{"formula": "V on InP(110)", "xc": "r2SCAN", "interface energy E_int [J/m2]": -0.75}
{"formula": "tetragonal AgInSe2(110) grown on cubic InP(110)", "xc": "r²SCAN+rVV10 with HSE06 band edges", "remark": "not checked against measurements", "barrier height for holes going from AgInSe2 to InP [eV]": -0.03, "barrier height for electrons going from InP to AgInSe2 [eV]": -0.53}
{"formula": "Os/BAs(110)", "xc": "r2SCAN", "interface energy E_int [J/m2]": 2.00}
{"formula": "SrSi/Si(110), with C segregation", "xc": "r²SCAN with HSE06 band edges", "remark": "this method failed its lab check", "n-type Schottky barrier [eV]": 0.51, "p-type Schottky barrier [eV]": 0.61}
{"formula": "TiN(001)/lithiophosphate-structured Li3PO4(110) interface", "xc": "r²SCAN+rVV10", "interfacial distance [Å]": 2.02}
{"formula": "a-Sc0.8Al0.2O1.5/Si gate stack", "xc": "dielectric-dependent PBE0", "remark": "a learned potential made the glass; this method failed its lab check", "theoretical insulator band gap [eV]": 6.037}
{"formula": "rhombohedral SrCN2(01-12)/rhombohedral CuAlO2(01-12)", "xc": "r²SCAN+rVV10", "ideal work of separation (W_sep) [J/m2]": 0.74, "d_min (film–substrate) [Å]": 1.99, "interfacial dipole [eV]": -1.59}
{"formula": "a-Tm0.8Ti0.2O1.6/GaN gate stack", "xc": "dielectric-dependent PBE0", "remark": "a learned potential made the glass; 4f levels left out", "theoretical insulator band gap [eV]": 5.598}